Calculated properties

rutile VO₂, [001]–[100] shear strain: +3% by r²SCAN -> average nearest-neighbor distance 1.897 Å, minimum first-shell distance around O 1.897 Å, maximum first-shell bond length around oxygen 1.929 Å
Hf₂PtNiGe₂ [R3m, No. 160], same cell size and shape as Ti₂PtNiGe₂ by r²SCAN -> average nearest-neighbor distance 2.457 Å, average distance from the Hf site to its first coordination shell 2.656 Å
NbSeTe, nanosheet by r²SCAN -> average nearest-neighbor distance 2.672 Å, thickness between the outermost atoms 3.463 Å, lattice parameter a 3.599 Å, Nb-site bond length averaged over the 6 nearest neighbours 2.708 Å
Pt₄CoAl₅ [P4/mmm, No. 123], [001]–[100] shear strain: +3% by GGA-PBEsol -> average nearest-neighbor distance 2.574 Å, minimum first-shell distance around Pt 2.606 Å, maximum first-shell bond length around platinum 3.080 Å